{"formula": "thallium orthosilicate", "sg": "I-4, No. 82", "xc": "r²SCAN", "density [g/cm³]": 7.56, "cohesive energy [eV/atom]": 4.18}
{"formula": "SrRh6As4", "sg": "P-6m2, No. 187", "xc": "r²SCAN", "share of sunlight that a flat surface absorbs [%]": 47, "plasmonic quality −ε1/ε2 at 633 nm": 0.00, "reflectance at 633 nm [%]": 50, "transmittance of daylight through a film 10 nm thick [%]": 20, "contrast of the reflectance between polarisations at 633 nm [points]": 4, "mean ε2 of the transitions between bands from 800 to 2500 nm": 26.4}
{"formula": "Pb3Ti2Br4", "sg": "P-3m1", "xc": "r²SCAN", "width of the clear window above the lowest plasmon [eV]": 0.00, "width of the hyperbolic range of photon energy [eV]": 0.26, "chroma C*": 2, "lightness L*": 81, "redness a*": 1, "yellowness b*": -2}
{"formula": "Bi2Sb2Te2S", "sg": "R-3m, No. 166", "xc": "HSE06 with spin-orbit coupling", "inversion energy by HSE06 (negative if inverted) [eV]": -1.30}
{"formula": "ScSiB", "sg": "P-6m2", "xc": "PBEsol, at 300 K with vibrations", "volume at 300 K with vibrations by PBEsol [Å³ per atom]": 12.86}
{"formula": "Pb2ZnTeO6", "sg": "R3m, No. 160", "xc": "HSE", "calculated band gap [eV]": 2.6}
{"formula": "PaN2", "sg": "Fm-3m, No. 225", "xc": "r²SCAN", "volume [Å³/atom]": 13}
{"formula": "InGaS2", "sg": "I4/mcm, No. 140", "xc": "r2SCAN+rVV10", "volume [Å³/atom]": 23}
{"formula": "orthorhombic sodium hydroxide", "xc": "G0W0 with the Bethe-Salpeter equation (from r2SCAN)", "calculated optical gap by G0W0 and the Bethe-Salpeter equation [eV]": 5.62, "energy of the lowest direct exciton by G0W0 and the Bethe-Salpeter equation [eV]": 5.62, "calculated binding energy of the exciton that the optical gap counts [eV]": 1.26}
{"formula": "Ba4O3(O2)", "sg": "I4mm, No. 107", "xc": "r²SCAN", "remark": "without LO-TO splitting", "highest zone-center phonon frequency [cm-1]": 932}
{"formula": "dimanganese arsenide", "sg": "P4/nmm, No. 129", "lab value": "ordered moment 3.5 μB (Cu2Sb (C38) type, for Mn, 298 K, B site, neutron diffraction)", "xc": "r2SCAN+rVV10", "remark": "the magnetic order is undecided", "largest atomic moment [μB]": 3.94, "magnetisation [T]": 0.25, "size of the spin polarisation at Fermi level [%]": 69, "lead of parallel spins over the best other order [meV per magnetic atom]": -120}
{"formula": "Pb2YTaO6", "sg": "Fm-3m, No. 225", "xc": "r²SCAN", "formation energy [eV/atom]": -2.5}